AlNbZrC (P-6m2) was studied in DFT-r2SCAN, where its formation energy per atom equals -0.67 eV/atom.

Within DFT-r2SCAN, Ga2GeP2 (Imm2) is found to have a formation energy per atom of -0.38 eV/atom.

Ag2PbHgCl6 (R-3) (no spin) was studied in r²SCAN+rVV10, where its formation energy per atom equals -0.90 eV/atom.

GaNaBr3 (R-3) was studied in DFT-r2SCAN, where its formation energy per atom equals -1.25 eV/atom.

Within DFT-r2SCAN, ReV2LiO9 (P3m1) is found to have a formation energy per atom of -2.21 eV/atom.

Au2CsF7 (Aea2) was studied in DFT-r2SCAN, where its formation energy per atom equals -1.61 eV/atom.

Within r²SCAN+rVV10, Ag2SrRaRb4 (R3m) is found to have a formation energy per atom of -0.07 eV/atom.

InAuTa6 (Pm-3) was studied in DFT-r2SCAN, where its formation energy per atom equals 0.02 eV/atom.

Within DFT-HSE06, beryllium sulfide (P42/mnm) is found to have a formation energy per atom of -1.14 eV/atom. When BeS (zincblende, F-43m) is measured, the formation enthalpy is -56 kcal/mol (298.15 K, solution calorimetry).

Within DFT-PBE, RhTa2Se5 (Cmcm) is found to have a formation energy per atom of -0.73 eV/atom.

Ba3IrN3 (P63/m) was studied in DFT-PBEsol, where its formation energy per atom equals -0.55 eV/atom.

CeLiNF2 (Cmcm) was studied in r²SCAN+rVV10, where its formation energy per atom equals -2.95 eV/atom.

Within DFT-r2SCAN, BaBr2Cl4 (C2/m) is found to have a formation energy per atom of -1.26 eV/atom.

ZrPdSe2S2 (R-3m) was studied in r²SCAN+rVV10, where its formation energy per atom equals -1.03 eV/atom.

Within DFT-r2SCAN, Na3VO4 (P-421c) is found to have a formation energy per atom of -2.33 eV/atom. In the lab, Na3VO4 (phase not stated) shows a formation enthalpy of -420 kcal/mol (298 K).

W4TbC4 (I4/m) was studied in DFT-r2SCAN, where its formation energy per atom equals -0.19 eV/atom.

BaTcRuB2 (I-4m2) was studied in DFT-r2SCAN, where its formation energy per atom equals -0.26 eV/atom.

Ca2AuIn (Fm-3m) was studied in DFT-r2SCAN, where its formation energy per atom equals -0.64 eV/atom.

Within DFT-r2SCAN, BaAg2GeS4 (I-42m) is found to have a formation energy per atom of -0.93 eV/atom.

Within DFT-r2SCAN, VBiPb2O6 (Cmc21) is found to have a formation energy per atom of -1.80 eV/atom.

Within DFT-r2SCAN, CuMgLa (P-62m) is found to have a formation energy per atom of -0.16 eV/atom.

KNa3Mg4B4O12 (R3) was studied in DFT-r2SCAN, where its formation energy per atom equals -2.60 eV/atom.

bismuth arsenate (I41/a) was studied in DFT-PBEsol, where its formation energy per atom equals -1.37 eV/atom. Measurements on BiAsO4 (phase not stated) find a formation enthalpy of -795.21 kJ/mol (298.15 K).

TlHg2Au4 (R-3m) was studied in DFT-r2SCAN, where its formation energy per atom equals 0.01 eV/atom.